{"formula": "Li2Sc2Au2InAl", "sg": "P-4m2", "xc": "r2SCAN meta-GGA", "absolute value of the nuclear quadrupole coupling constant of indium [MHz]": 4.60, "highest ν_NQR(In) [MHz]": 0.767, "V_zz at the Al nucleus [×10²¹ V/m²]": 0.011, "aluminum electric field gradient (EFG) asymmetry parameter": 0.00, "absolute value of the nuclear quadrupole coupling constant of aluminum [MHz]": 0.040, "highest ν_NQR(Al) [MHz]": 0.012}
{"formula": "BaCuBi", "sg": "P63/mmc", "xc": "r2SCAN+rVV10", "absolute value of the nuclear quadrupole coupling constant of copper [MHz]": 40.8, "highest ν_NQR(Cu) [MHz]": 20.4, "V_zz at the Bi nucleus [×10²¹ V/m²]": -24.8, "bismuth electric field gradient (EFG) asymmetry parameter": 0.00, "absolute value of the nuclear quadrupole coupling constant of bismuth [MHz]": 254, "highest ν_NQR(Bi) [MHz]": 42.3}